{"compound": "interstitial H in amorphous Sn-Zn oxide (Sn:Zn = 1:1)", "system": "155-atom sample no. 4, Fermi level at the conduction band minimum, against ½H2", "method": "HISS", "remark": "a learned potential made the glass; not checked against measurements", "minimum formation energy among the sites for charge +1 [eV]": -1.03, "most-stable-site formation energy (charge -1, only hydridic H counted at -1) [eV]": 0.57, "formation energy at the energetically preferred site for a hydroxyl beside a pair of trapped electrons, net charge -1 [eV]": -0.95}
{"compound": "interstitial H in amorphous In-Ti oxide (In:Ti = 5:1)", "system": "155-atom sample no. 6, Fermi level at the conduction band minimum, against ½H2", "method": "DFT-HSE06", "remark": "a learned potential made the glass; not checked against measurements; includes a lasting rearrangement of the glass", "formation energy at the energetically preferred site for a hydroxyl beside a pair of trapped electrons, net charge -1 [eV]": -0.16}
{"compound": "O-vacancy defect in an a-In-Zn-O film composition of In:Zn = 1:3 (atomic)", "system": "number of atoms: 153, sample index: 1, Fermi level: CBM, reference: ½O2", "method": "HISS", "remark": "a learned potential made the glass; not checked against measurements", "minimum formation energy among the sites for charge +2 [eV]": 2.51}
{"compound": "interstitial H in amorphous In-Sn-Zn oxide (In:Sn:Zn = 1:1:1)", "system": "150-atom sample no. 3, Fermi level at the conduction band minimum, against ½H2", "method": "HSE06 (relaxed in HSE06)", "remark": "a learned potential made the glass; not checked against measurements", "minimum formation energy among the sites for charge +1 [eV]": -1.23, "most-stable-site formation energy (charge -1, only hydridic H counted at -1) [eV]": 0.94}
{"compound": "H_i in a-In-Ga-Zn-O (In:Ga:Zn = 2:1:1)", "system": "number of atoms: 171, sample index: 3, Fermi level: CBM, reference: ½H2", "method": "DD-PBE0", "remark": "a learned potential made the glass; not checked against measurements", "formation energy at the energetically preferred site for a hydroxyl beside a pair of trapped electrons, net charge -1 [eV]": -0.02}
{"compound": "H_i in a-In-Ga-Mg-O (In:Ga:Mg = 1:1:1)", "system": "number of atoms: 154, sample index: 3, Fermi level: CBM, reference: ½H2", "method": "HISS", "remark": "a learned potential made the glass; not checked against measurements", "minimum formation energy among the sites for charge +1 [eV]": -0.30, "most-stable-site formation energy (charge -1, only hydridic H counted at -1) [eV]": 0.17}
{"compound": "H at an interstitial site in amorphous In-Ge oxide (In:Ge = 5:1 at. ratio)", "system": "number of atoms: 155, sample index: 5, Fermi level: CBM, reference: ½H2", "method": "HISS", "remark": "a learned potential made the glass; not checked against measurements", "minimum formation energy among the sites for charge +1 [eV]": -1.16, "most-stable-site formation energy (charge -1, only hydridic H counted at -1) [eV]": 0.27}
{"compound": "H_i in a-In-Al-Zn-O (In:Al:Zn = 3:1:2)", "system": "number of atoms: 154, sample index: 5, Fermi level: CBM, reference: ½H2", "method": "DD-PBE0", "remark": "a learned potential made the glass; not checked against measurements", "minimum formation energy among the sites for charge +1 [eV]": -0.61, "most-stable-site formation energy (charge -1, only hydridic H counted at -1) [eV]": 0.46, "formation energy at the energetically preferred site for a hydroxyl beside a pair of trapped electrons, net charge -1 [eV]": -0.14}
{"compound": "interstitial H in amorphous In-Si oxide (In:Si = 14:1)", "system": "152-atom sample no. 5, Fermi level at the conduction band minimum, against ½H2", "method": "HISS", "remark": "a learned potential made the glass; not checked against measurements", "minimum formation energy among the sites for charge +1 [eV]": -1.51, "most-stable-site formation energy (charge -1, only hydridic H counted at -1) [eV]": 0.85}
{"compound": "hydrogen interstitial in a-Ga2O3", "system": "number of atoms: 180, sample index: 6, Fermi level: CBM, reference: ½H2", "method": "HSE06 (relaxed in HSE06)", "remark": "a learned potential made the glass; not checked against measurements; includes a lasting rearrangement of the glass", "formation energy at the energetically preferred site for a hydroxyl beside a pair of trapped electrons, net charge -1 [eV]": -0.19}
{"compound": "H at an interstitial site in amorphous In-Hf oxide (In:Hf = 5:1 at. ratio)", "system": "number of atoms: 155, sample index: 6, Fermi level: CBM, reference: ½H2", "method": "HISS", "remark": "a learned potential made the glass; not checked against measurements", "minimum formation energy among the sites for charge +1 [eV]": -1.11, "most-stable-site formation energy (charge -1, only hydridic H counted at -1) [eV]": 0.47}
{"compound": "interstitial H in amorphous In-Ga oxide (In:Ga = 1:2)", "system": "180-atom sample no. 8, Fermi level at the conduction band minimum, against ½H2", "method": "DD-PBE0", "remark": "a learned potential made the glass; not checked against measurements", "most-stable-site formation energy (charge -1, only hydridic H counted at -1) [eV]": 0.25}
{"compound": "H_i in a-In-Sn-Zn-O (In:Sn:Zn = 3:1:2)", "system": "number of atoms: 145, sample index: 3, Fermi level: CBM, reference: ½H2", "method": "DFT-r2SCAN", "remark": "a learned potential made the glass; not checked against measurements", "minimum formation energy among the sites for charge +1 [eV]": -1.47, "most-stable-site formation energy (charge -1, only hydridic H counted at -1) [eV]": 1.33}
{"compound": "H at an interstitial site in amorphous Ga-Zn oxide (Ga:Zn = 5:1 at. ratio)", "system": "number of atoms: 174, sample index: 7, Fermi level: CBM, reference: ½H2", "method": "HISS", "remark": "a learned potential made the glass; not checked against measurements", "minimum formation energy among the sites for charge +1 [eV]": 0.07}